{"formula": "rhombohedral Ba2CdNi", "sg": "R3m", "xc": "PBEsol", "density of states N(E) averaged over approximately EF ± 0.2 eV [states/eV per atom]": 0.839, "average Fermi velocity [10⁵ m/s]": 3.069, "GH [GPa]": 4.08, "polycrystalline Young's modulus (Hill) [GPa]": 11.35, "C11 [GPa]": 33.54, "C12 [GPa]": 28.14}
{"formula": "cubic Fe3OPd", "sg": "Pm-3m", "xc": "rVV10", "density of states N(E) averaged over approximately EF ± 0.2 eV [states/eV per atom]": 0.916, "spin polarization around the Fermi energy [%]": -79.63, "maximum site-projected spin moment [Bohr magnetons]": 2.593}
{"formula": "tetragonal NbTa2", "sg": "P4/nmm", "xc": "HSE06", "density of states N(E) averaged over approximately EF ± 0.2 eV [states/eV per atom]": 1.172}
{"formula": "rhombohedral Nb2W5", "sg": "R-3m", "xc": "HSE06", "density of states N(E) averaged over approximately EF ± 0.2 eV [states/eV per atom]": 0.321}
{"formula": "orthorhombic Fe3Mn2", "sg": "Fmmm", "case": "under an applied pressure of 6 GPa", "xc": "HSE06", "remark": "doubtful: it relaxed to a cell whose proportions differ from the given one's by over 8%", "density of states N(E) averaged over approximately EF ± 0.2 eV [states/eV per atom]": 0.467, "spin polarization around the Fermi energy [%]": -46.30, "maximum site-projected spin moment [Bohr magnetons]": 4.019}
{"formula": "orthorhombic CuNi", "sg": "Pmma", "case": "using the PtCu cell parameters", "xc": "AM05", "density of states N(E) averaged over approximately EF ± 0.2 eV [states/eV per atom]": 1.633, "average Fermi velocity [10⁵ m/s]": 1.574, "spin polarization around the Fermi energy [%]": -67.22, "maximum site-projected spin moment [Bohr magnetons]": 0.369}
{"formula": "tetragonal Co3IrNb4", "sg": "I4/mmm", "xc": "HSE06", "density of states N(E) averaged over approximately EF ± 0.2 eV [states/eV per atom]": 0.761}
{"formula": "orthorhombic Ag5Ni", "sg": "Cmmm", "case": "(001) in-plane biaxial strain of +0.75%", "xc": "r2SCAN", "density of states N(E) averaged over approximately EF ± 0.2 eV [states/eV per atom]": 0.352, "strain-induced change in total energy [meV atom⁻¹]": 0.405, "average in-plane normal stress (+ tensile, − compressive) [GPa]": 0.525}